First-principles data

PBEsol run on Ce2HfO6 (Immm, #71) (remark: doubtful) finished: effective mass of electrons = 4.87 m_0
r2SCAN run on CdZn2HgSe2Te2 (Cmm2) finished: effective mass of electrons = 0.07 m_0
GFN1-xTB (tight binding) run on Si (C2/m), +3.6% uniaxial strain along [100], other dimensions held (remark: doubtful) finished: effective mass of electrons = 0.41 m_0 [experimental value: unstrained Si (phase not stated): electron mass = 0.19 m_e (lowest value of the anisotropic mass)]
PBE run on NaLi3C2O6 (C2/m), at 12 GPa finished: effective mass of electrons = 1.78 m_0
GLLB-SC run on InGa3Se3S (P3m1), at 4.5 GPa (remark: doubtful) finished: effective mass of electrons = 0.59 m_0
LAK run on BaSrZrTiO6 (Pmm2, #25), uniaxial [001] strain of -1.6% finished: effective mass of electrons = 0.70 m_0
PBEsol run on Sr2ZrSnO6 (P4/m), +0.5% biaxial strain in the (110) plane finished: effective mass of electrons = 0.44 m_0
r2SCAN run on ScSbSe3 (R3m, #160) finished: effective mass of electrons = 0.75 m_0
PBEsol run on InGaN2 (P3m1, #156), under biaxial strain of -1.2% in the (0001) plane (remark: doubtful: the gap is so narrow that the bands may be inverted) finished: effective mass of electrons = 0.05 m_0
PBE run on MnI2, isolated sheet, uniaxial strain of -2% parallel to the shortest primitive vector (remark: doubtful) finished: effective mass of electrons = 0.88 m_0
PBEsol+D3 run on In2SeS (R3m, #160) finished: effective mass of electrons = 0.10 m_0
PBE run on 24R-SiC (R3m) finished: effective mass of electrons = 0.46 m_0 [experimental value: SiC (alpha, wurtzite, P63mc): electron mass = 0.6 m_e (300 K)]
PBEsol run on YScGaN3 (P3m1, #156) finished: effective mass of electrons = 0.35 m_0
optB88-vdW run on Sc2GaAlO6 (Cm, #8), ε = +1.5% along [100], all other strain components zero finished: effective mass of electrons = 0.60 m_0
LDA run on InGa2AlO6 (Cm), +3% uniaxial strain along [010] finished: effective mass of electrons = 0.25 m_0
AM05 run on Cs2PbGeI6 (P4/mmm, #123) finished: effective mass of electrons = 0.17 m_0
PBE run on Na4SnS4 (P-421c, #114), uniaxial [110] strain of -2% finished: effective mass of electrons = 0.32 m_0
r2SCAN run on GeSi3O8 (C2) finished: effective mass of electrons = 0.58 m_0
PBEsol+U run on Ti3GeO8 (P2, #3) finished: effective mass of electrons = 1.37 m_0
r2SCAN+D3(BJ) run on GeS2 (Ibam, #72), +2.4% biaxial (001) strain at constant perpendicular cell length finished: effective mass of electrons = 0.71 m_0
PBEsol run on AlGaO3 (R3c), +1% uniaxial strain along [0001], other dimensions held finished: effective mass of electrons = 0.33 m_0
LDA run on InGa2Al5N8 (P-42m, #111), under biaxial strain of -1.5% in the (001) plane finished: effective mass of electrons = 0.25 m_0
SCAN run on CaBi2SnO6 (R-3) finished: effective mass of electrons = 0.56 m_0
PW91 run on cubic AlSb, under biaxial strain of +1% in the (001) plane (remark: doubtful: the result may have an error that comes from the set-up or the analysis) finished: effective mass of electrons = 0.33 m_0 [experimental value: unstrained AlSb (F-43m): electron mass = 0.3 m_e (optical)]
PW91 run on W2S3Se, isolated sheet, +1% equibiaxial in-plane strain finished: effective mass of electrons = 0.31 m_0
PBEsol run on Cd8SSe7 (Pm, #6), [100], [001] shear strain component = +2.25% finished: effective mass of electrons = 0.06 m_0
r2SCAN run on RbPbI2Br (P4/mmm, #123) finished: effective mass of electrons = 0.17 m_0
GLLB-SC run on HfZrO4 (Pmmn, #59), under biaxial strain of -1% in the (001) plane finished: effective mass of electrons = 1.25 m_0
PBE run on PbSrZrSnO6 (P4/mmm, #123) finished: effective mass of electrons = 0.37 m_0
PBE run on Sc4InN5 (R-3m, #166), +1.5% biaxial (10-10) strain at constant perpendicular cell length (remark: doubtful: the result may have an error that comes from the set-up or the analysis) finished: effective mass of electrons = 0.38 m_0
r2SCAN run on Cu3NbSe2S2 (Cmm2, #35), under biaxial strain of +0.5% in the (001) plane finished: effective mass of electrons = 1.10 m_0
mBJ run on BaSrZr2O6 (Cmcm, #63), +1.6% biaxial (001) strain at constant perpendicular cell length finished: effective mass of electrons = 0.71 m_0